Relaxed structures from a DFT study of Si on Se's site in free-standing monolayer 1T-SnSe2

They can include metastable forms and reference structures, such as a clean host or a free molecule. Learned potentials proposed many of the starting structures, and made any amorphous part.

A slab (Se71SiSn36, net moment 2 μB), relaxed in HSE06:
108
Lattice="22.9362 0 0 -11.4681 19.8634 0 0 0 19" pbc="T T F"
Se 0.003 4.523 7.777
Se 3.863 4.433 7.926
Se 19.072 4.434 7.911
Se -1.935 7.773 7.919
Se 1.939 7.773 7.924
Se 1.935 1.043 7.974
Se 21.003 1.041 7.964
Se 5.736 1.092 8.02
Se 9.556 1.101 8.019
Se 13.378 1.1 8.015
Se 17.199 1.091 8.01
Se 7.644 4.408 8.001
Se 11.466 4.409 8.006
Se 15.29 4.407 7.991
Se 5.749 7.736 7.974
Se 9.558 7.723 7.997
Se 13.376 7.723 7.992
Se 17.187 7.737 7.964
Se 7.65 11.04 8.001
Se 11.467 11.037 8.009
Se 15.285 11.042 7.996
Se -3.832 11.059 7.98
Se 0.001 11.065 7.969
Se 3.833 11.057 7.985
Se -5.736 14.355 8.013
Se -1.913 14.36 8.005
Se 1.914 14.359 8.005
Se 5.736 14.353 8.014
Se 9.564 14.352 8.035
Se 13.371 14.353 8.034
Se -7.655 17.645 8.043
Se 7.655 17.642 8.038
Se -3.825 17.657 8.019
Se -0.001 17.662 8.015
Se 3.824 17.655 8.015
Se 11.468 17.679 8.105
Sn -1.925 3.364 9.332
Sn 1.924 3.366 9.349
Sn 0 6.646 9.428
Sn -3.82 6.647 9.498
Sn 3.821 6.647 9.51
Sn 15.293 6.618 9.544
Sn -5.731 9.936 9.544
Sn -1.911 9.949 9.52
Sn 1.911 9.949 9.524
Sn 3.807 0.006 9.598
Sn 7.643 -0.001 9.585
Sn 11.468 0.001 9.581
Sn 15.292 -0.001 9.578
Sn 19.129 0.006 9.587
Sn 5.735 3.298 9.565
Sn 9.556 3.308 9.573
Sn 13.38 3.308 9.568
Sn 17.201 3.298 9.552
Sn 7.643 6.618 9.554
Sn 11.468 6.618 9.561
Sn 5.731 9.936 9.552
Sn 9.556 9.925 9.566
Sn 13.38 9.925 9.561
Sn -7.636 13.232 9.574
Sn -3.823 13.25 9.564
Sn 3.823 13.25 9.566
Sn 7.636 13.232 9.577
Sn 11.468 13.231 9.594
Sn 0 13.253 9.557
Sn -9.532 16.524 9.637
Sn 9.532 16.524 9.635
Sn -5.733 16.557 9.59
Sn -1.912 16.558 9.577
Sn 1.911 16.558 9.576
Sn 5.732 16.557 9.587
Sn 11.467 19.757 9.72
Si -0.001 2.218 10.897
Se -1.887 5.527 11.003
Se 1.886 5.534 11.012
Se 3.783 2.235 11.098
Se 7.643 2.218 11.142
Se 11.47 2.212 11.139
Se 15.296 2.219 11.133
Se 19.155 2.236 11.085
Se 5.707 5.522 11.094
Se 9.553 5.52 11.124
Se 13.387 5.52 11.119
Se 17.231 5.521 11.082
Se -3.815 8.824 11.086
Se -0.002 8.817 11.052
Se 3.814 8.827 11.095
Se 7.637 8.821 11.117
Se 11.47 8.82 11.124
Se 15.301 8.819 11.109
Se -5.722 12.119 11.125
Se -1.909 12.134 11.111
Se 1.908 12.135 11.114
Se 5.722 12.122 11.13
Se 9.549 12.119 11.138
Se 13.388 12.118 11.136
Se -3.817 15.446 11.14
Se 0 15.449 11.134
Se 3.818 15.448 11.14
Se -5.728 18.766 11.149
Se -1.909 18.763 11.144
Se 1.91 18.764 11.141
Se 5.728 18.768 11.141
Se -7.617 15.401 11.163
Se 7.616 15.403 11.162
Se 11.468 15.421 11.175
Se -9.471 18.677 11.223
Se 9.467 18.678 11.219

A slab (Se71SiSn36), relaxed in HSE06:
108
Lattice="22.9362 0 0 -11.4681 19.8634 0 0 0 19" pbc="T T F"
Se 11.183 17.108 7.177
Se 20.537 1.244 7.357
Se 7.448 17.542 7.77
Se 9.452 14.067 7.903
Se 1.393 1.076 8.014
Se 16.98 1.121 7.956
Sn 10.843 19.423 7.976
Se 19.178 4.424 8.085
Se 5.629 14.234 8.078
Se 3.682 17.633 8.122
Se 13.277 1.097 8.235
Se 15.286 4.429 8.163
Se 0.203 4.5 8.241
Se 13.399 7.714 8.23
Se 17.239 7.719 8.227
Se 7.587 10.935 8.17
Se 11.493 10.981 8.158
Se 13.42 14.32 8.15
Se 11.464 4.408 8.296
Se -1.889 7.75 8.252
Se 5.739 7.684 8.34
Se 9.568 7.694 8.27
Se -0.018 11.033 8.301
Se 3.784 10.99 8.269
Se 15.316 11.048 8.25
Se -3.822 11.07 8.292
Se 1.828 14.327 8.253
Se -5.745 14.425 8.333
Se -1.956 14.374 8.348
Se -0.073 17.67 8.338
Se 9.485 1.11 8.422
Se 7.665 4.419 8.432
Se 1.973 7.707 8.363
Se 3.863 4.406 8.548
Se -3.857 17.725 8.495
Se -7.433 18.032 8.478
Se 5.66 1.184 8.639
Sn 9.462 16.379 9.179
Sn 7.515 19.813 9.237
Sn -1.76 3.193 9.478
Sn 5.659 16.504 9.543
Sn 17.253 3.291 9.605
Sn 7.604 13.195 9.632
Sn 11.455 13.227 9.624
Sn 13.288 16.627 9.658
Sn 3.784 19.846 9.687
Sn 13.429 3.307 9.792
Sn -3.776 6.569 9.76
Sn -0.02 6.606 9.823
Sn 11.518 6.633 9.831
Sn 15.331 6.615 9.767
Sn -5.729 9.924 9.819
Sn -1.934 9.934 9.849
Sn 5.743 9.946 9.83
Sn 9.57 9.934 9.76
Sn 13.399 9.939 9.781
Sn 3.784 13.228 9.763
Sn 15.258 13.274 9.819
Sn 1.868 16.539 9.807
Sn 11.463 0.004 9.906
Sn 7.704 6.665 9.917
Sn 1.89 9.938 9.873
Sn -0.041 13.24 9.867
Sn -3.862 13.259 9.891
Sn 9.629 3.331 9.954
Sn 3.887 6.713 9.991
Sn -5.792 16.57 9.996
Sn -1.942 16.56 9.966
Sn 7.674 0.027 10.101
Si 0.588 1.557 10.142
Sn 5.871 3.393 10.149
Sn 2.179 3.562 10.321
Se 9.845 18.906 10.332
Sn 3.978 0.058 10.37
Se 19.24 2.022 10.956
Se 7.66 15.534 11.01
Se 11.112 15.424 11.054
Se 5.847 18.757 11.057
Se 9.543 12.164 11.221
Se 15.41 2.178 11.251
Se -1.868 5.312 11.268
Se 17.264 5.425 11.273
Se 5.755 12.2 11.314
Se 13.314 12.166 11.309
Se 3.84 15.461 11.276
Se 11.585 2.221 11.446
Se 13.454 5.508 11.357
Se -3.816 8.756 11.372
Se -0.028 8.8 11.41
Se 11.498 8.849 11.352
Se 15.299 8.801 11.356
Se 7.686 8.893 11.402
Se -5.779 12.128 11.401
Se -1.933 12.125 11.435
Se 1.908 12.157 11.403
Se 0.01 15.444 11.446
Se -7.749 15.456 11.404
Se 1.982 18.754 11.368
Se -9.926 19.742 11.42
Se 9.641 5.568 11.464
Se 3.857 8.926 11.475
Se -3.863 15.433 11.513
Se 7.817 2.25 11.633
Se 1.922 5.725 11.642
Se 5.828 5.666 11.576
Se -1.846 18.772 11.566
Se 4.081 2.37 11.823
Se -5.662 18.727 11.765

A slab (Se71SiSn36), relaxed in HSE06:
108
Lattice="22.9362 0 0 -11.4681 19.8634 0 0 0 19" pbc="T T F"
Se 2.03 0.916 7.639
Se 3.933 4.478 7.613
Se -0.099 4.616 7.635
Se 5.806 1.066 7.767
Se 7.685 4.414 7.817
Se 1.917 7.809 7.765
Se 5.755 7.76 7.816
Se 9.611 1.098 7.881
Se 21.048 1.11 7.908
Se 11.494 4.418 7.934
Se 9.572 7.733 7.908
Se -2.03 7.777 7.941
Se -0.022 11.071 7.882
Se 3.846 11.087 7.879
Se 7.662 11.056 7.933
Se -1.908 14.349 7.923
Se 1.937 14.375 7.925
Se -7.661 17.529 7.946
Se -3.804 17.62 7.885
Se 0.038 17.665 7.926
Se 13.434 1.114 7.979
Se 15.315 4.427 8.038
Se 13.382 7.725 7.985
Se 17.173 7.721 8.019
Se 11.47 11.037 7.986
Se 15.277 11.027 7.981
Se -3.846 11.051 7.951
Se -5.734 14.321 7.953
Se 13.362 14.324 8.021
Se 5.771 14.389 7.979
Se 9.581 14.361 8.039
Se 3.873 17.686 7.99
Se 17.261 1.162 8.098
Se 7.727 17.678 8.1
Se 19.165 4.409 8.237
Se 11.49 17.707 8.246
Sn 1.933 3.328 8.889
Sn 3.83 0.005 9.288
Si -0.3 2.019 9.307
Sn 5.716 3.29 9.297
Sn 0.008 6.629 9.285
Sn 3.797 6.618 9.296
Sn 9.537 3.305 9.44
Sn 7.622 6.608 9.4
Sn 1.917 9.948 9.393
Sn 5.72 9.919 9.439
Sn -3.808 19.86 9.397
Sn 11.484 0.004 9.49
Sn 13.35 3.316 9.544
Sn 11.444 6.617 9.508
Sn 9.541 9.913 9.508
Sn -5.748 9.958 9.544
Sn -1.909 9.959 9.485
Sn -7.629 13.216 9.546
Sn -3.816 13.247 9.507
Sn 7.635 13.214 9.544
Sn 0.014 13.254 9.467
Sn 3.834 13.255 9.489
Sn -5.71 16.542 9.489
Sn -1.895 16.559 9.468
Sn 1.93 16.564 9.507
Sn 15.316 0.009 9.579
Sn 19.202 0.052 9.639
Sn 15.26 6.638 9.594
Sn -3.874 6.719 9.633
Sn 13.363 9.922 9.554
Sn 11.467 13.207 9.596
Sn -9.498 16.458 9.638
Sn 5.754 16.571 9.578
Sn 17.131 3.34 9.687
Sn 9.545 16.474 9.69
Sn 20.766 3.577 10.133
Sn 11.568 19.496 10.153
Se 3.682 2.239 10.746
Se 1.87 5.384 10.746
Se 7.578 2.217 10.943
Se 5.669 5.481 10.881
Se 0.039 8.801 10.946
Se 3.798 8.767 10.942
Se -5.74 18.808 10.949
Se 9.5 5.504 11.01
Se 7.604 8.786 11.01
Se 1.917 12.125 11.013
Se 0.007 15.453 11.044
Se -1.921 18.772 11.015
Se 11.411 2.208 11.056
Se 13.326 5.522 11.112
Se 11.434 8.809 11.088
Se -3.844 8.92 11.129
Se 15.273 8.851 11.127
Se -5.719 12.147 11.105
Se 5.706 12.089 11.056
Se 9.533 12.091 11.112
Se 13.39 12.112 11.128
Se -1.888 12.151 11.052
Se -7.576 15.383 11.132
Se 3.82 15.445 11.087
Se -3.8 15.464 11.054
Se 1.907 18.76 11.087
Se 5.762 18.776 11.148
Se 15.209 2.217 11.169
Se 17.159 5.57 11.207
Se 7.612 15.372 11.17
Se 11.491 15.384 11.21
Se -1.881 5.851 11.269
Se -9.251 18.619 11.277
Se 18.939 2.172 11.38
Se 9.434 18.624 11.387

A slab (Se71SiSn36, charge +1, net moment 1 μB), relaxed in HSE06:
108
Lattice="22.9362 0 0 -11.4681 19.8634 0 0 0 19" pbc="T T F"
Se 20.745 0.939 7.624
Se 4.141 4.598 7.665
Se 1.76 1.249 7.81
Se 0.049 4.205 7.809
Se 5.744 1.118 7.927
Se 7.769 4.44 7.918
Se 1.93 7.726 7.927
Se 5.818 7.819 7.918
Se 9.565 1.105 7.989
Se 13.38 1.103 8.043
Se 11.526 4.428 8.017
Se 9.623 7.763 7.997
Se -0.023 11.015 8.011
Se 3.829 11.042 7.989
Se 7.686 11.078 8.019
Se -1.928 14.336 8.029
Se 1.894 14.337 8.019
Se 5.735 14.346 8.045
Se -3.851 17.646 8.012
Se -0.016 17.645 8.019
Se 3.805 17.645 8.047
Se 17.157 1.116 8.102
Se 15.325 4.413 8.086
Se -1.958 7.67 8.078
Se 13.415 7.736 8.061
Se 17.227 7.693 8.105
Se -3.825 11.008 8.057
Se 15.299 11.04 8.071
Se 11.495 11.061 8.063
Se -5.759 14.357 8.058
Se 9.574 14.375 8.089
Se 13.364 14.383 8.108
Se -7.716 17.642 8.08
Se 7.635 17.61 8.104
Se 19.212 4.337 8.288
Se 11.452 17.78 8.29
Si -0.437 1.952 8.588
Sn 2.303 3.537 9.037
Sn 5.868 3.336 9.422
Sn 3.912 6.725 9.423
Sn 7.657 0.007 9.532
Sn 7.703 6.654 9.509
Sn 1.923 9.937 9.531
Sn 3.838 0.012 9.574
Sn 9.604 3.322 9.551
Sn 13.371 3.308 9.615
Sn 0.018 6.627 9.574
Sn 11.494 6.634 9.597
Sn -5.732 9.935 9.637
Sn -1.904 9.924 9.61
Sn 9.581 9.947 9.598
Sn 13.39 9.937 9.633
Sn 5.768 9.966 9.552
Sn -7.641 13.241 9.639
Sn -3.826 13.24 9.608
Sn -0.008 13.235 9.582
Sn 3.81 13.234 9.581
Sn 7.639 13.235 9.618
Sn -1.921 16.549 9.582
Sn 1.886 16.538 9.59
Sn 5.69 16.525 9.631
Sn -5.736 16.562 9.611
Sn 3.777 19.839 9.629
Sn 7.585 19.829 9.615
Sn -0.013 19.857 9.58
Sn 17.127 3.299 9.709
Sn 15.29 6.625 9.66
Sn 19.092 6.631 9.721
Sn 11.472 13.239 9.663
Sn 9.51 16.493 9.712
Sn 13.378 16.528 9.723
Sn 20.817 3.356 10.143
Sn 11.406 19.659 10.145
Se 3.763 2.352 10.917
Se 2.009 5.395 10.917
Se 5.739 5.52 10.993
Se 7.636 2.233 11.08
Se 9.56 5.526 11.118
Se 0.053 8.804 11.13
Se 3.841 8.807 11.081
Se 7.655 8.826 11.118
Se 1.905 12.108 11.131
Se -5.729 18.817 11.131
Se -1.94 18.769 11.131
Se 11.443 2.207 11.154
Se 15.222 2.191 11.222
Se 13.368 5.515 11.188
Se -3.806 8.847 11.218
Se 11.472 8.83 11.174
Se 15.301 8.84 11.208
Se -5.724 12.144 11.193
Se -1.899 12.128 11.163
Se 5.721 12.117 11.155
Se 9.549 12.129 11.19
Se 13.395 12.14 11.21
Se -0.019 15.438 11.151
Se 3.786 15.422 11.17
Se 7.598 15.398 11.225
Se -7.62 15.454 11.22
Se -3.825 15.464 11.164
Se 1.87 18.742 11.169
Se 5.685 18.732 11.191
Se 17.192 5.506 11.269
Se 11.453 15.446 11.271
Se 18.934 2.057 11.374
Se -1.847 5.625 11.365
Se 9.337 18.681 11.376
Se -9.43 18.761 11.367

A slab (Se71SiSn36, charge -1, net moment 1 μB), relaxed in HSE06:
108
Lattice="22.9362 0 0 -11.4681 19.8634 0 0 0 19" pbc="T T F"
Se 2.004 1.05 7.888
Se 20.933 1.051 7.889
Se -0.001 4.519 7.889
Se 0 11.044 7.95
Se -1.912 14.345 7.947
Se 1.912 14.345 7.947
Se -3.815 17.652 7.95
Se 0 17.657 7.947
Se 5.765 1.103 7.967
Se 9.564 1.103 7.96
Se 13.372 1.104 7.961
Se 17.171 1.103 7.968
Se 3.818 4.411 8.002
Se 7.639 4.416 7.983
Se 11.468 4.416 7.973
Se 15.297 4.416 7.984
Se 19.117 4.412 8.002
Se 5.732 7.718 7.983
Se 9.555 7.724 7.979
Se 13.381 7.724 7.98
Se 17.203 7.718 7.983
Se -1.927 7.751 7.967
Se 1.926 7.751 7.967
Se -3.826 11.041 7.96
Se 3.826 11.041 7.96
Se 7.647 11.034 7.972
Se 11.468 11.038 7.979
Se 15.289 11.034 7.973
Se -5.731 14.34 7.96
Se 5.73 14.34 7.96
Se 9.562 14.351 7.984
Se 13.374 14.351 7.983
Se -7.63 17.629 7.967
Se 7.63 17.63 7.967
Se 3.815 17.652 7.95
Se 11.468 17.662 8.003
Sn 3.812 0.006 9.518
Sn 11.468 0 9.516
Sn 19.125 0.007 9.519
Sn 1.925 3.318 9.496
Sn 9.558 3.305 9.532
Sn 13.377 3.305 9.533
Sn 21.01 3.319 9.497
Sn 0 6.608 9.518
Sn 7.639 6.618 9.547
Sn 11.468 6.621 9.539
Sn 15.297 6.618 9.547
Sn -5.73 9.936 9.532
Sn -1.909 9.934 9.521
Sn 1.909 9.934 9.521
Sn 5.73 9.936 9.532
Sn 9.557 9.932 9.538
Sn 13.379 9.932 9.539
Sn -7.64 13.244 9.532
Sn -3.823 13.242 9.516
Sn 0 13.242 9.505
Sn 3.823 13.242 9.516
Sn 7.639 13.244 9.532
Sn 11.468 13.25 9.547
Sn -5.731 16.554 9.522
Sn -1.912 16.553 9.505
Sn 1.912 16.553 9.505
Sn 5.731 16.554 9.522
Sn 11.469 19.849 9.497
Sn -3.822 19.86 9.522
Sn 3.822 19.861 9.522
Sn 5.741 3.289 9.561
Sn 17.194 3.29 9.562
Sn -3.809 6.639 9.562
Sn 3.808 6.638 9.562
Sn -9.535 16.557 9.562
Sn 9.535 16.557 9.562
Si -0.001 2.208 10.865
Se 3.897 2.176 11.111
Se 7.682 2.206 11.101
Se 11.468 2.203 11.09
Se 15.254 2.206 11.101
Se 19.039 2.177 11.112
Se 5.738 5.52 11.106
Se 9.562 5.517 11.097
Se 13.373 5.517 11.098
Se 17.197 5.52 11.107
Se -1.922 5.597 11.111
Se 1.922 5.597 11.111
Se 0 8.844 11.075
Se 7.647 8.834 11.097
Se 11.468 8.828 11.1
Se 15.288 8.834 11.097
Se -3.84 8.86 11.101
Se 3.84 8.86 11.1
Se -5.731 12.141 11.09
Se -1.91 12.148 11.075
Se 1.91 12.148 11.075
Se 5.73 12.141 11.09
Se 9.553 12.134 11.097
Se 13.383 12.134 11.097
Se -7.626 15.418 11.101
Se -3.814 15.446 11.075
Se 0 15.449 11.066
Se 3.814 15.446 11.076
Se 7.626 15.418 11.101
Se 11.468 15.444 11.107
Se -9.493 18.711 11.112
Se 9.493 18.711 11.112
Se -5.72 18.752 11.075
Se -1.904 18.754 11.075
Se 1.904 18.754 11.076
Se 5.72 18.752 11.076

A slab (Se71SiSn36, charge -1, net moment 1 μB), relaxed in HSE06:
108
Lattice="22.9362 0 0 -11.4681 19.8634 0 0 0 19" pbc="T T F"
Se 2.173 0.912 7.508
Se 4.169 4.682 7.8
Se 20.613 0.893 7.854
Se -7.6 17.528 8.045
Se 5.833 1.121 8.053
Se 7.776 4.452 8.145
Se 7.542 17.507 8.133
Se 9.562 1.127 8.218
Se 17.02 1.067 8.214
Se 18.98 4.428 8.215
Se 1.943 7.85 8.236
Se 5.764 7.804 8.225
Se 9.618 7.753 8.235
Se 11.503 11.022 8.241
Se 3.853 11.065 8.235
Se 7.674 11.053 8.239
Se -5.712 14.294 8.196
Se -1.906 14.331 8.239
Se 1.876 14.344 8.239
Se 5.716 14.305 8.207
Se 9.562 14.349 8.209
Se 13.388 14.323 8.19
Se -3.815 17.63 8.168
Se -0.027 17.642 8.232
Se 3.744 17.625 8.217
Se 11.438 17.696 8.175
Se 13.312 1.107 8.26
Se 11.48 4.422 8.261
Se 15.238 4.398 8.272
Se 13.412 7.723 8.272
Se 17.281 7.684 8.31
Se -3.783 10.972 8.276
Se 0.002 11.049 8.282
Se 15.326 10.998 8.255
Se -1.781 7.673 8.363
Se 0.153 4.379 8.458
Sn 2.366 3.137 8.651
Sn 20.572 2.84 9.485
Sn -7.654 19.801 9.457
Sn 5.818 3.345 9.574
Sn -0.045 0.117 9.68
Sn -5.743 16.541 9.713
Sn 9.546 16.57 9.743
Sn 13.366 16.569 9.695
Sn 7.488 19.682 9.659
Sn -3.828 19.859 9.715
Sn 17.045 3.245 9.83
Sn 9.555 3.321 9.803
Sn 11.49 6.63 9.828
Sn 3.852 6.721 9.779
Sn 7.686 6.657 9.769
Sn -5.701 9.903 9.85
Sn 13.402 9.933 9.819
Sn 1.978 10.033 9.835
Sn 5.776 9.989 9.821
Sn 9.59 9.952 9.813
Sn -7.633 13.233 9.771
Sn -3.824 13.238 9.805
Sn -0.008 13.259 9.823
Sn 3.826 13.259 9.804
Sn 7.661 13.262 9.789
Sn 11.48 13.257 9.787
Sn 1.873 16.537 9.794
Sn 5.676 16.489 9.766
Sn -1.938 16.551 9.78
Sn 3.727 19.817 9.804
Sn -0.046 19.851 9.813
Sn 13.316 3.298 9.852
Sn -3.755 6.557 9.871
Sn 15.313 6.606 9.857
Sn -1.888 9.955 9.869
Sn 0.196 6.875 10.008
Se 3.514 2.351 10.817
Si -0.334 3.745 10.798
Se 5.741 5.464 11.234
Se -9.401 18.754 11.178
Se -5.793 18.827 11.189
Se 18.885 2.02 11.318
Se 7.547 2.227 11.278
Se 2.056 5.583 11.31
Se -7.647 15.45 11.276
Se 7.65 15.445 11.324
Se -3.867 15.487 11.335
Se 11.476 15.494 11.308
Se 5.641 18.68 11.325
Se 9.416 18.746 11.261
Se -1.981 18.762 11.345
Se 11.386 2.207 11.402
Se 15.179 2.171 11.414
Se 17.222 5.44 11.402
Se 9.561 5.52 11.364
Se 13.369 5.514 11.409
Se -3.765 8.789 11.423
Se 7.67 8.842 11.367
Se 11.494 8.834 11.383
Se 15.311 8.826 11.404
Se 3.897 8.898 11.378
Se -5.73 12.127 11.372
Se 13.405 12.143 11.356
Se -1.916 12.169 11.402
Se 1.922 12.198 11.401
Se 5.772 12.17 11.374
Se 9.568 12.154 11.362
Se 3.786 15.448 11.368
Se -0.033 15.461 11.372
Se 1.854 18.727 11.382
Se -1.712 5.574 11.485
Se 0.065 9.028 11.492

A slab (Se71SiSn36, charge -2), relaxed in HSE06:
108
Lattice="22.9362 0 0 -11.4681 19.8634 0 0 0 19" pbc="T T F"
Se 2.044 1.026 7.822
Se 20.895 1.024 7.824
Se 0.004 4.566 7.824
Se 5.772 1.106 8.006
Se 9.564 1.107 8.006
Se 13.373 1.105 8.007
Se 17.165 1.102 8.006
Se 11.468 4.416 8.032
Se 15.315 4.412 8.045
Se 9.548 7.723 8.049
Se 13.385 7.722 8.042
Se 17.216 7.705 8.045
Se -1.928 7.758 8.006
Se 1.933 7.759 8.015
Se -3.827 11.04 8.007
Se 0.003 11.048 7.991
Se 3.829 11.041 8.022
Se 7.645 11.036 8.046
Se 11.465 11.044 8.05
Se 15.288 11.035 8.032
Se -5.734 14.338 8.007
Se -1.912 14.344 7.983
Se 1.916 14.343 7.991
Se 5.732 14.338 8.022
Se -7.629 17.621 8.007
Se 3.813 17.648 7.992
Se 7.627 17.62 8.015
Se -3.812 17.65 7.983
Se 0.002 17.658 7.983
Se 3.781 4.394 8.08
Se 7.62 4.416 8.052
Se 19.157 4.39 8.072
Se 5.72 7.708 8.06
Se 9.566 14.366 8.061
Se 13.366 14.367 8.054
Se 11.465 17.702 8.081
Sn 3.792 0.018 9.541
Sn 19.146 0.018 9.546
Sn 0.001 0.122 9.476
Sn -1.804 3.249 9.467
Sn 1.806 3.248 9.475
Sn 0 6.584 9.546
Sn 0 13.238 9.542
Sn -1.915 16.555 9.535
Sn 1.915 16.555 9.542
Sn 7.636 -0.001 9.562
Sn 11.468 0.002 9.558
Sn 15.3 -0.002 9.567
Sn 5.7 3.277 9.629
Sn 9.548 3.304 9.587
Sn 13.388 3.303 9.585
Sn 17.235 3.274 9.623
Sn -3.775 6.611 9.622
Sn 3.776 6.612 9.638
Sn 7.624 6.61 9.617
Sn 11.468 6.62 9.597
Sn 15.313 6.608 9.606
Sn -5.723 9.928 9.585
Sn -1.905 9.925 9.566
Sn 1.905 9.925 9.577
Sn 5.723 9.929 9.602
Sn 9.556 9.933 9.606
Sn 13.381 9.932 9.598
Sn -3.824 13.241 9.557
Sn 3.824 13.242 9.572
Sn -7.644 13.253 9.588
Sn 7.642 13.254 9.602
Sn 11.468 13.267 9.619
Sn -9.544 16.598 9.631
Sn -5.737 16.562 9.563
Sn 5.737 16.562 9.576
Sn 9.542 16.598 9.638
Si -0.002 2.209 11.142
Se 7.678 2.204 11.15
Se 11.468 2.202 11.136
Se 15.259 2.207 11.149
Se -0.004 8.846 11.114
Se -3.838 8.857 11.148
Se -5.729 12.141 11.136
Se -1.911 12.151 11.113
Se 1.906 12.152 11.122
Se -3.812 15.446 11.11
Se 3.809 15.448 11.122
Se -0.003 15.451 11.098
Se -5.717 18.75 11.106
Se -1.903 18.752 11.109
Se 1.901 18.754 11.113
Se 5.717 18.754 11.114
Se 3.885 2.142 11.158
Se 19.049 2.146 11.157
Se 5.729 5.513 11.176
Se 9.564 5.515 11.156
Se 13.376 5.516 11.152
Se 17.21 5.513 11.164
Se -1.891 5.605 11.157
Se 1.885 5.606 11.164
Se 7.648 8.832 11.165
Se 11.471 8.826 11.161
Se 15.291 8.832 11.152
Se 3.836 8.858 11.163
Se 5.728 12.142 11.153
Se 9.554 12.134 11.166
Se 13.386 12.133 11.158
Se -7.626 15.423 11.151
Se 7.627 15.423 11.163
Se 11.47 15.456 11.178
Se -9.47 18.739 11.159
Se 9.468 18.739 11.164

A slab (Se71SiSn36, charge -1, net moment 1 μB), relaxed in HSE06:
108
Lattice="22.9362 0 0 -11.4681 19.8634 0 0 0 19" pbc="T T F"
Se 2.022 0.483 7.427
Se 21.199 1.178 7.813
Se 3.77 4.462 7.82
Se -0.126 4.887 7.759
Se 5.769 1.049 7.887
Se 9.573 1.094 8.011
Se 7.603 4.41 7.965
Se 5.697 7.765 8.02
Se 1.885 7.881 8.045
Se 13.43 1.119 8.086
Se 17.268 1.146 8.133
Se 11.471 4.424 8.068
Se 15.318 4.432 8.149
Se 9.546 7.734 8.089
Se -2.043 7.913 8.113
Se -0.026 11.121 8.136
Se 3.832 11.109 8.126
Se -1.908 14.366 8.149
Se 1.928 14.386 8.141
Se -7.66 17.443 8.146
Se -3.811 17.607 8.067
Se 0.027 17.656 8.093
Se 3.886 17.686 8.141
Se 19.173 4.47 8.246
Se 13.363 7.727 8.156
Se 17.183 7.752 8.187
Se 11.449 11.014 8.201
Se 15.277 11.027 8.199
Se -3.868 11.095 8.175
Se 7.642 11.051 8.159
Se -5.749 14.312 8.186
Se 5.794 14.403 8.201
Se 9.561 14.323 8.269
Se 13.37 14.283 8.251
Se 7.769 17.664 8.275
Se 11.478 17.606 8.461
Si 0.365 1.398 8.649
Sn 1.701 3.595 9.18
Sn 5.634 3.268 9.434
Sn -7.639 19.816 9.395
Sn 3.756 6.656 9.512
Sn -3.821 19.855 9.54
Sn 11.485 0.017 9.626
Sn 9.512 3.3 9.566
Sn 7.586 6.593 9.572
Sn -0.104 6.777 9.565
Sn 15.332 0.039 9.676
Sn 19.173 0.088 9.739
Sn 13.376 3.319 9.654
Sn 17.242 3.349 9.739
Sn 11.434 6.603 9.664
Sn 15.277 6.621 9.742
Sn 5.702 9.928 9.671
Sn 9.525 9.892 9.716
Sn -1.947 10.016 9.729
Sn 1.904 10.009 9.667
Sn -3.826 13.264 9.747
Sn 0.009 13.293 9.705
Sn 3.835 13.291 9.722
Sn -5.701 16.528 9.712
Sn -1.892 16.578 9.663
Sn 1.939 16.594 9.689
Sn -1.802 3.48 9.827
Sn -3.847 6.694 9.761
Sn 13.358 9.898 9.759
Sn 17.189 9.949 9.758
Sn 7.631 13.209 9.78
Sn 11.459 13.173 9.835
Sn 15.309 13.189 9.784
Sn 5.76 16.601 9.76
Sn 9.55 16.44 9.912
Sn 13.44 16.394 9.869
Sn 11.566 19.413 10.363
Se 3.602 2.164 10.818
Se 1.81 5.439 11.03
Se 5.601 5.445 11.045
Se 7.536 2.215 11.064
Se -5.745 18.83 11.112
Se 11.419 2.225 11.173
Se 15.271 2.231 11.237
Se 9.479 5.48 11.159
Se 13.317 5.497 11.248
Se 3.788 8.776 11.193
Se 7.587 8.763 11.213
Se 0.024 8.897 11.226
Se -1.931 18.803 11.173
Se 1.936 18.808 11.226
Se 19.068 2.205 11.333
Se 17.187 5.543 11.32
Se -1.907 5.814 11.325
Se 11.413 8.77 11.278
Se 15.267 8.823 11.318
Se -3.865 8.902 11.319
Se -5.732 12.137 11.341
Se 5.712 12.11 11.295
Se 9.507 12.061 11.343
Se -1.889 12.198 11.303
Se 1.916 12.181 11.268
Se -3.787 15.5 11.282
Se 0.01 15.5 11.253
Se 3.836 15.501 11.291
Se 5.769 18.809 11.274
Se 13.392 12.081 11.358
Se -7.579 15.363 11.368
Se 7.607 15.403 11.391
Se 11.497 15.366 11.459
Se -9.236 18.609 11.452
Se 9.449 18.733 11.573
